| formula | space group | method | reflectivity for light of wavelength 450 nm [%] | reflectivity for light of wavelength 550 nm [%] | reflectivity for light of wavelength 633 nm [%] | reflectivity for light of wavelength 650 nm [%] |
|---|---|---|---|---|---|---|
| ZrNi2Zn intermetallic | #225 | DFT-r2SCAN | 43 | 53 | 47 | 45 |